Calculations on the aqueous conversion of [In(C2H7NO)2(H2O)2]³⁺ (distorted octahedral, singlet, ligand bound by 2 alcohol OH and 2 amine N, protonated at coordinated alcohol O ×2) to [In(C2H7NO)2(H2O)3]³⁺ (octahedral, singlet, ligand bound by 1 alcohol OH and 2 amine N, protonated at alcohol O and coordinated alcohol O) (balanced by liquid water; ligand, in any protonation state: ethanolamine) with PBE0-D3(BJ)/SMD//B3LYP-D4 with no outer waters (remark: not checked against measurements) yield a ΔG⦵ at 25 °C of 8.2 kJ/mol.
With TASK, we obtain for near-interfacial oxygen vacancy in the SiO2/Si(111) system (1.0 Å into the amorphous SiO2 from interface 2, at a site bonded to 2 Si) (remark: one site in one model; one charge is only metastable; not converged with the cell's size; the same calculation in HSE06 missed its lab check) a defect level (+2/+1) above EV of silicon of -0.41 eV and a defect level (+2/0) above EV of silicon of -1.58 eV.
Calculations on an O atom (in C5MoO5; bonded to C, and to Mo of the surface) of the adsorbed product of the step Mo(CO)6 → Mo(CO)5* + CO* on clean Mo(110) (coverage 0.89 per nm²) with r2SCAN ΔSCF on r2SCAN+rVV10 geometries (remark: not checked against measurements; the product may have lower forms) yield an O 1s binding energy plus the adsorbate-free surface's work function, minus the 1s binding energy of O bonded to C in gaseous hexacarbonylmolybdenum of -4.40 eV, an initial-state part of the O 1s shift (relative to O bonded to C in gaseous hexacarbonylmolybdenum, after adding the adsorbate-free surface's work function) of -1.26 eV and a final-state (screening) part of the O 1s shift (relative to O bonded to C in gaseous hexacarbonylmolybdenum, after adding the adsorbate-free surface's work function) of -3.14 eV.
Calculations on the aqueous equilibrium [RuO(OH)4] + HF ⇌ [RuO2F(OH)(H2O)] + H2O with PBE0-D3(BJ)/SMD//B3LYP-D4 with no outer waters (remark: not checked against measurements, and ωB97M-V/SMD's mean absolute error on binding constants is 8.1 log units) yield a log10(Keq) at T = 25 °C of -1.2.
With rev-vdW-DF2, we obtain for a 2-atom Ir cluster on hydroxylated monoclinic HfO2(-111), with 2.3 terminal OH and 2.3 bridging OH per nm² (lowest form found, including any reaction with the surface) (remark: the same calculation in r2SCAN+rVV10 missed its lab check; it reacts with the surface, and a lower structure may well be missing) an energy released per atom when isolated adatoms aggregate into the cluster (positive if exothermic) of 0.66 eV, a formation energy per atom with respect to bulk metal of 3.33 eV and an Eb/n relative to isolated gas-phase atoms (positive = bound) of 4.38 eV.
With transition-state theory on optB88-vdW//r2SCAN+rVV10, we obtain for the reaction Ru(CO)3(dmbd·H)* + H2 → RuH(CO)3* + dmbd·H2 on methylated amorphous SiO2 (a model of SiOCH), with 2.8 Si-CH3 and 1.4 OH per nm², carrying the product of O-H* + Ru(dmbd)(CO)3 → O-Ru(CO)3(dmbd·H)* (1.45 nm² cell, gas at 10 Pa) (remark: not checked against measurements; a higher saddle may lie on the way; one patch of a glass that a learned potential made; the slab may have a lower form) a log10(r_net / s⁻¹) per site at 150 °C, competing reactions neglected of -8.3, a log10(r_net / s⁻¹) per site at 250 °C, competing reactions neglected of -6.0, a log10(r_net / s⁻¹) per site at 350 °C, competing reactions neglected of -4.4 and a log10(r_net / s⁻¹) per site at 450 °C, competing reactions neglected of -3.3.
Calculations on [Ga(C2H7NO)(H2O)4]³⁺(aq) (octahedral, singlet, ligand bound by 1 alcohol OH and 1 amine N, protonated at coordinated alcohol O; ligand, in any protonation state: ethanolamine) with B3LYP-D4/C-PCM with no outer waters yield a highest harmonic vibrational frequency of 3784 1/cm.
With r²SCAN, we obtain for a substitutional silver impurity at the silicon site (AgSi) in 3C-SiC a Bader charge of the Ag atom in charge state 0 of 0.44 e and a Bader charge of the Ag atom in charge state -1 of 0.39 e.
Calculations on butyl(dimethylamino)dimethylsilane adsorbed on clean W(110) (1.13 nm² cell) with rev-vdW-DF2//r2SCAN+rVV10 (remark: this method missed its lab check on desorption; crowded by its periodic images) yield an adsorption energy for molecular (undissociated) adsorption, negative if favorable of -1.41 eV.
With r2SCAN-D4//ωB97X-D3(BJ), we obtain for gaseous Fe(allyl)⁺ (triplet, cation of: (allyl)iron) (remark: a ground state's spin is unsure) an Eel(quintet) − Eel(triplet) of 0.21 eV.
Calculations on the 180° wall between polar domains on the (10-10) plane of wurtzite Al0.917Mg0.056Ta0.028N (the zigzag inversion boundary IDB*, one random arrangement of 216 sites) with r2SCAN+rVV10 yield an average length of the bonds formed by Al within a ferroelectric domain of 1.894 Å, an average length of the bonds formed by Mg within a ferroelectric domain of 2.033 Å, an average length of the bonds formed by Ta within a ferroelectric domain of 1.941 Å, a mean bond length of Al at the wall of 1.888 Å, a mean bond length of Mg at the wall of 2.033 Å and a mean bond length of Ta at the wall of 1.944 Å.
Calculations on CH3CH2CH2C* → CH3CH2CHC* + H* on Ni/Si-terminated NiSi(111) with harmonic transition-state theory on optB88-vdW//rev-vdW-DF2 (remark: the same calculation in rev-vdW-DF2 missed its lab check on barriers) yield a log10 of the forward rate coefficient in s⁻¹ at 200 °C of 6.0, a log10 of the forward rate coefficient in s⁻¹ at 300 °C of 7.2, a log10 of the forward rate coefficient in s⁻¹ at 400 °C of 8.0 and a log10 kb (s⁻¹ per site, unit coverages) at 300 °C of 4.3.
Calculations on the reaction cyclo[CH2CHCHCHCHCH]* → C6H6* + H* on Rh(211) with r2SCAN+rVV10//rev-vdW-DF2 (remark: not checked against measurements; the slab's lower magnetic state isn't used) yield a reaction energy E_rxn, non-interacting separate adsorbates of -0.70 eV.
Calculations on a Zn atom (bonded to 4 O; 2.62 Å from the defect) at interstitial H (charge +1; as a hydroxyl; nearest metals Zn at 2.5 Å, Zn at 2.5 Å, Zn at 2.5 Å, Zn at 2.6 Å and Zn at 2.7 Å) in In-Zn-O in the amorphous phase (In:Zn at. ratio 1:3) with r²SCAN (remark: such values missed their lab check; a learned potential made the glass; the sign means little, as η is near 1) yield a QCC C_Q for Zn-67 of 18.1 MHz and an electric field gradient asymmetry parameter of 0.96.
Calculations on the aqueous reaction NH2OH + SiH2(SiH3)2 → SiH2(ONH2)(SiH3) + SiH4 (undissociated molecules at 1 mol/L in pure water, no explicit solvent) with LC-ωPBE-D3(BJ)/SMD//B3LYP-D4 (remark: checked against only a few measurements) yield a ΔrG(25 °C) of -48.2 kJ/mol.
Calculations on the reaction N(surface) + 3 HCl(g) → 3 Cl(surface) + NH3(g) on rearranged form of bare β-Si3N4(0001), after replacing 2.0 N per nm² by 3 Cl each (1.50 nm² cell) with rev-vdW-DF2//r2SCAN+rVV10 (remark: not checked against measurements; a rebuilt layer, which a real surface needn't reach; its edge-sharing tetrahedra may be unusually reactive) yield an average reaction energy from zero to this coverage of -6.97 eV and a mean reaction energy between 1.3 nm⁻² and this coverage of -7.38 eV.
With r2SCAN+rVV10, we obtain for the reaction Si-O + H2 → Si-H + H-O of one molecule with one Si-O bond in organosilicate glass (SiCOH) with CH2 as a quarter of its bridges (modelled as Si32C16O48H32) (at one 1.63 Å bond picked as typical, with the attacked Si bonded to 4 O, and the leaving O to 2 Si at an angle of 128° to the bond) (remark: not checked against measurements; the glass is a bond-switching model) a pre-reaction complex (PRC) formation energy from the free gas molecule and the empty glass host of -0.09 eV.
With ωB97M-V/SMD//B3LYP-D4, we obtain for the aqueous cleavage of the Hf-O bond of Hf(OH)3-OY(OH)2(H2O) (a cluster model of doped or mixed HfO2) by HCl (3 further explicit waters, etchant at 1 mol/L, its parts already together, a path on which the metal first binds the new group) (remark: this method missed its lab check; includes the metal's uptake of water; the metal may hold too few waters; forms with a further bridge, which can be much lower, were left out) a Gibbs free energy of the reactant complex relative to the separated reactants at 25 °C of -155.0 kJ/mol, a G(TS1) − G(separated reactants) for Hf–Cl formation at 25 °C of -141.6 kJ/mol, a Gibbs free energy of the intermediate (bond intact, new non-water ligand on the metal) relative to the separated reactants at 25 °C of -167.5 kJ/mol, a Gibbs free energy change ΔG on going from the separated reactants to the second TS (Hf–O scission) at 25 °C of -87.8 kJ/mol and a relative Gibbs energy of the post-reaction complex (25 °C, separated reactants as zero) of -99.6 kJ/mol.
Calculations on the reaction Si-O + H2 → Si-H + H-O of one molecule with one Si-O bond in fluorosilicate glass (SiOF) with 7% F (modelled as Si36F8O68) (at one 1.62 Å bond picked for a low transition state, with the attacked Si bonded to 1 F and 3 O, and the leaving O to 2 Si at an angle of 135° to the bond) with transition-state theory on r2SCAN+rVV10 (remark: not checked against measurements; the glass is a bond-switching model; no tunnelling or back reaction) yield a log10 of the pre-exponential factor in s⁻¹ at 25 °C, including the zero-point contribution of 8.9, a log10 of the rate constant in s⁻¹ from the pre-reaction complex at 400 °C of -9.2, a log10(r/s⁻¹) for the per-bond rate r at 400 °C and an equilibrium gas pressure of 1 bar of -11.1, a log10 of the pre-exponential factor in s⁻¹ at 400 °C, including the zero-point contribution of 8.9, a log10 of the rate constant in s⁻¹ from the pre-reaction complex at 900 °C of -1.6 and a log10(r/s⁻¹) for the per-bond rate r at 900 °C and an equilibrium gas pressure of 1 bar of -3.6.
Calculations on wurtzite AlN containing 16.7 at.% yttrium relative to total cations ((0001) film at 0% biaxial strain, one quasi-random Al40Y8N48 cell) with r2SCAN+rVV10 (remark: this method missed its lab check) yield an electromechanical coupling coefficient k_t² of 9.9 %.
With r2SCAN+rVV10, we obtain for polar orthorhombic Hf0.5Zr0.5O2 (space group 29) with a cation-site Ce fraction of 12.5% ((111) film at -2% biaxial strain, one quasi-random Hf14Zr14Ce4O64 cell, single domain, axis 1 the long one and 3 along the polarization as counted from fluorite) (remark: not checked against measurements) a second-order elastic constant C44 of 86 GPa, a second-order elastic constant C55 of 88 GPa and a second-order elastic constant C66 of 125 GPa.
Calculations on Mg5Tl2 in Ibam (r2SCAN structure, axes c < a < b) with r2SCAN with spin–orbit coupling yield a Sharvin conductance per unit area through the (001) plane of 0.394 ×10¹⁵ S/m², a Sharvin conductance per unit area through the (100) plane of 0.383 ×10¹⁵ S/m², a Sharvin conductance per unit area through the (010) plane of 0.428 ×10¹⁵ S/m², a Sharvin conductance per unit area through the (110) plane of 0.419 ×10¹⁵ S/m², a Sharvin conductance per unit area through the (101) plane of 0.418 ×10¹⁵ S/m² and a Sharvin conductance per unit area through the (011) plane of 0.406 ×10¹⁵ S/m².
With r2SCAN+rVV10, we obtain for the etch step (*Si)SiF3 → *SiF + SiF2(g) (SiF2 leaving; once the site has reacted with 2 F2) on F-covered Si(110) with one adatom bound to each topmost Si (1.25 nm² cell) (remark: may include the relief of strain in an etched pit) a zero-point correction to the reaction energy (to the separated products) of -0.10 eV.
With HSE, we obtain for gallium vacancy near the heterointerface of pseudomorphic Al0.5Ga0.5N grown on GaN(0001) (6.0 Å into the Al0.5Ga0.5N from interface 2, the N face, (000-1), of GaN against Al0.5Ga0.5N, at a site bonded to 4 N) (remark: one site in one model; shallow levels aren't counted; a nearby site is lower; a lower state of another sort isn't counted; the defect moves or rebonds away from this site) a charge state with minimum formation energy at the GaN VBM of 3 e and an equilibrium charge state with EF at the conduction band edge of GaN of -3 e.
Calculations on the gas-phase reaction W((CH3)3CN)2(N(CH3)2)2 → W((CH3)3CN)2(N(CH3)2) + N(CH3)2 with rev-vdW-DF2//PBE0-D3(BJ) (remark: not checked against measurements) yield a molar enthalpy of reaction at 298 K of 351.1 kJ/mol.
Calculations on ScBr3* → ScBr2* + Br* on Al/Sc-terminated Al3Sc(111) with r2SCAN+rVV10//rev-vdW-DF2 (remark: the same calculation in rev-vdW-DF2 missed its lab check) yield an activation barrier relative to the adsorbed reactant of 0.87 eV and a saddle-point energy with respect to the gaseous reactant of -2.49 eV.
Calculations on the (111) coherent twin boundary in Ge in #227 with r²SCAN yield an expansion normal to the fault plane of 0.01 Å.
With r2SCAN with spin–orbit coupling, we obtain for epsilon-ZrH2 (r2SCAN structure) a ρ₀λ product along a (constant mean free path approximation) of 20.4 ×10⁻¹⁶ Ω m², a product of bulk resistivity and electron mean free path for current along c, with constant mean free path of 18.7 ×10⁻¹⁶ Ω m² and a ratio λ/⟨σ⟩ of mean free path to direction-averaged conductivity (constant λ) of 19.8 ×10⁻¹⁶ Ω m².
Calculations on the etch step SF6(g) → F (on 1 Zr) + F (on 2 Zr) + SF4 (on 1 Zr), where the SF4 is held only through its F, with no bond from its S to the surface (SF6 breaking its S-F bond) on adsorbate-free m-ZrO2(-111) (1.33 nm² cell) with rev-vdW-DF2//r2SCAN+rVV10 (remark: not checked against measurements; its electronic state is in doubt; the path was followed in a higher electronic state) yield a barrier height measured from the adsorbed state of 0.92 eV, a relative energy of the transition state, with the separated reactants as zero of 0.64 eV, an activation barrier in the reverse direction of 0.85 eV and a maximum energy climb along the reaction path, from any state to a later one of 0.92 eV.
Calculations on a-In2O3 with interstitial Cl (at a site where it rests at charge -1 as a chloride ion, with Cl bonded to In at 2.67 Å, In at 2.73 Å, In at 2.75 Å, In at 2.77 Å, In at 2.90 Å, Fermi level at the conduction band minimum, against ½Cl2) with HSE (remark: a learned potential made the glass; not checked against measurements; one site in one model) yield a charged-state formation energy (q = -1) of -0.04 eV.
Calculations on removal of one neutral fluorine atom from gaseous MoF4(NH2)⁻ to leave MoF3(NH2)⁻ with ωB97M-V//ωB97X-D3(BJ) (remark: not checked against measurements) yield a dissociation energy (T = 0 K) of 5.53 eV.
Calculations on an ordered monolayer of the carboxylic acid C13H26O2 (R-COOH → RCOO* + H*, R = dodecyl, H* on a surface anion) on bare (111)-oriented Cu2O surface (3.23 molecules per nm², 1 per cell) with rev-vdW-DF2 (remark: this kind of calculation missed its lab check; such changes were mostly too negative; a non-stoichiometric surface may be more stable; protons moved, so the layer isn't quite the equation's product; includes a rearrangement of the surface) yield a Φ_coated − Φ_uncoated (step in E_vac at zero band bending) of -1.15 eV.